Calculated properties

When SrCd3O4 (Cmmm) is calculated with r2SCAN+rVV10, the calculated VBM–CBM gap is 0.64 eV.

When MgGa2Te4 (I-4) is calculated with hybrid DFT (HSE06), the calculated VBM–CBM gap is 2.26 eV.

When Nb3N2 (C2/m) is calculated with hybrid DFT (HSE06), the calculated VBM–CBM gap is 0.00 eV.

When TiFeNi6 (P4/mmm) is calculated with DFT (r2SCAN), the calculated VBM–CBM gap is 0.00 eV.

We ran HSE06 with spin-orbit coupling on LaSbS3 (P21/c) and found that its calculated VBM–CBM gap is 2.24 eV.

When MoS7F48 (Im-3m) is calculated with rev-vdW-DF2, the calculated VBM–CBM gap is 3.88 eV.

We ran hybrid DFT (HSE06) on BaY4Si5O17 (P21/m) and found that its calculated VBM–CBM gap is 6.64 eV.

We ran r2SCAN+rVV10 on LaZrRh (I4/mmm) and found that its calculated VBM–CBM gap is 0.00 eV.